DFT results

Task: estimate the HSE06 result for monoclinic SmBiAl2Mo2O12 [P21, monoclinic] (temperature: 300).
Answer: lattice contribution to the thermal conductivity at 300 K, maximum over all directions (Boltzmann transport, HSE06) 2.68 W/(m K), average isotopically pure lattice thermal conductivity at 300 K (BTE, HSE06) 2.34 W/(m K), 4ph share of the total scattering rate of heat-carrying phonons at 300 K (HSE06 phonon BTE) 12.1 %, phonon mean free path at 50% cumulative lattice thermal conductivity at 300 K (BTE, HSE06) 11.1 nm, phonon thermal conductivity along a at 300 K from the BTE with HSE06 force constants 2.55 W/(m K) and HSE06-BTE κl ∥ b at 300 K 2.68 W/(m K)